First-principles data

1. NiCl₂ on the Ni/Si-terminated (111) surface of NiSi at an initial N(CH₃)₂ coverage of 3.5 nm⁻², 1.16 nm² cell: rev-vdW-DF2 (remark: the layer rearranges into a higher form than its reference, and a lower one may exist; it may split as it lands) d_min(Ni–Si), adsorbate Ni to surface Si 2.26 angstrom, shortest Ni-Ni bond length at the adsorbate/surface interface 2.53 angstrom, d_min(Cl–Ni), adsorbate Cl to surface Ni 2.51 angstrom, d_min(Cl–Si), adsorbate Cl to surface Si 2.16 angstrom, maximum Ni–Cl bond distance in the adsorbate 2.56 angstrom